First-principles data

rhombohedral SrIn2SnCl6 (R3, #146) | HSE06 | computed band gap 3.45 eV
rhombohedral LaPtAu4 (R3m, #160) | r2SCAN | stiffness matrix element C11 170 GPa | stiffness matrix element C12 117 GPa | stiffness matrix element C13 106 GPa | stiffness matrix element C33 203 GPa | stiffness matrix element C44 44.8 GPa | stiffness matrix element C14 13.7 GPa
orthorhombic Hf2ZrC3 (Pnma, #62) | r2SCAN | dNN(Hf–C) 2.32 Å | dNN(Zr–C) 2.33 Å
rhombohedral ThPuP2 (R-3m, #166) | r2SCAN | Th 6d projected DOS at the Fermi level (states/eV per Th atom) 0.13 | Th 5f projected DOS at the Fermi level (states/eV per Th atom) 0.097 | Pu 6d projected DOS at the Fermi level (states/eV per Pu atom) 0.17 | Pu 5f projected DOS at the Fermi level (states/eV per Pu atom) 0.40 | P 3p projected DOS at the Fermi level (states/eV per P atom) 0.040
rhombohedral K2HF (R-3m, #166) | r2SCAN | magnitude of the H quadrupole coupling constant 0.0011 MHz | highest H NQR frequency 0.0009 MHz | EFG Vzz (F) -0.24 ×10²¹ V/m² | quadrupole asymmetry parameter for fluorine 0.00
triclinic Pb2IrBr8 (P-1, #2) | r2SCAN+rVV10 shifted to the HSE06 gap | computed offset of the absorption onset above the band gap 0.06 eV | optical absorption edge at 10 μm⁻¹ (direct transitions only) 0.74 eV | theoretical maximum power conversion efficiency of a 0.5 μm thick solar cell from direct absorption 21.3 %
LiAc2RuO6 (P21/c) | r2SCAN | net magnetization 0.00 μ_B/atom
Ba4Cu6F19 (I23) | r2SCAN | dNN(Cu–F) 1.91 Å | dNN(Ba–F) 2.69 Å
Ba3ZnRuIrO9 (P-3m1) | r2SCAN | m* of holes parallel to the (001) plane 4.6 m0
monoclinic ordered Hf0.25Zr0.75Si (Pm, #6) | r2SCAN | ratio of absorption cross-section to particle volume for a small sphere suspended in water at wavelengths of 400 to 700 nm 14 μm²/μm³ | ratio of absorption cross-section to particle volume for a small sphere suspended in water at wavelengths of 700 to 1350 nm 4.9 μm²/μm³
monoclinic CaSn2GeTe4 (P2/m, #10) | r2SCAN+rVV10 | Pugh ratio (K/G) 1.59 | longitudinal wave velocity 3.84 km/s | transverse sound velocity 2.25 km/s | mean acoustic wave velocity 2.49 km/s | ΘD 237 K | minimum lattice thermal conductivity 0.47 W/m-K
trigonal NaTbSnCl6 (P-31c, #163) | HSE06 (remark: 4f levels left out) | computed band gap 4.11 eV
BaMnTeO6 (P312) | r2SCAN+U | Curie-Weiss temperature θCW -5.8 K
hexagonal Ca3Ag3AsP2 (P-62m, #189) | r2SCAN | Ag 4d orbital occupancy per atom 9.9 | barycentre of the filled part of the Ag 4d band referenced to the Fermi energy -5.39 eV | As 4s orbital occupancy per atom 1.8 | barycentre of the filled part of the As 4s band referenced to the Fermi energy -11.46 eV | As 4p orbital occupancy per atom 4.6 | barycentre of the filled part of the As 4p band referenced to the Fermi energy -3.24 eV
monoclinic K2Sc2ZrS6 (C2/m, #12) | r2SCAN+rVV10 | electron m* (∥ b) 0.62 m0 | conduction-band effective mass along a 0.63 m0 | electron effective mass perpendicular to the ab plane 1.8 m0
monoclinic La2ZnIn3 (Cm, #8) | r2SCAN | computed band gap 0.00 eV
KHSi2O5 (Pnma) | r2SCAN | dNN(H–O) 1.20 Å | dNN(Si–O) 1.60 Å | dNN(K–O) 2.80 Å
monoclinic V8Ga2P (C2/m, #12) | r2SCAN | computed band gap 0.00 eV
monoclinic La8Ag2Zn (C2/m, #12) | r2SCAN | CIE 1976 lightness 86 | a* coordinate in CIELAB color space -1 | b* value 3 | C* 3
Sr2CdSbP (Cmc21) | r2SCAN+rVV10 | ΔHf -1.06 eV atom⁻¹
orthorhombic YCoAl (Pnma, #62) | r2SCAN | ΔHf -0.35 eV atom⁻¹
rhombohedral ErCo12B6 (R-3m, #166) | r2SCAN (remark: metallic, and in good metals electrons carry most of the heat) | Pugh ratio (K/G) 1.88 | longitudinal wave velocity 6.63 km/s | transverse sound velocity 3.70 km/s | mean acoustic wave velocity 4.11 km/s | ΘD 574 K | minimum lattice thermal conductivity 1.7 W/m-K
rhombohedral Mg2ZrFe9 (R-3m, #166) | r2SCAN | site-resolved magnetic moment (Mg) -0.17 μ_B | site-resolved magnetic moment (Zr) -0.61 μ_B
Ta5RuPt4 (P4/mmm) | r2SCAN | dNN(Ta–Ru) 2.74 Å | shortest Pt–Pt distance 2.83 Å | shortest Ta–Ta distance 2.83 Å